DFT results

DFT-PBE gives the (110) face of thortveitite-type scandium disilicate (thickness t = 5.1 Å) a mean nearest-neighbor separation of 1.717 Å, an extent of the slab's atomic coordinates along the surface normal of 4.050 Å and a minimum interatomic distance of 1.637 Å. DFT-PBEsol predicts that the (100) face of PtCoAl (I4mm) (thickness t = 4.1 Å) has a mean nearest-neighbor separation of 2.416 Å, an extent of the slab's atomic coordinates along the surface normal of 3.211 Å and a minimum interatomic distance of 2.106 Å. DFT-PBEsol predicts that the (110) surface of NiRhCuAl (Pmm2) (4.3 Å film) has a mean nearest-neighbor separation of 2.498 Å, an extent of the slab's atomic coordinates along the surface normal of 2.421 Å and a minimum interatomic distance of 2.450 Å. DFT-PBEsol gives the (100) face of Ni2GeSi (Pmn21) (thickness t = 8.4 Å) a mean nearest-neighbor separation of 2.275 Å, an extent of the slab's atomic coordinates along the surface normal of 6.846 Å and a minimum interatomic distance of 2.227 Å.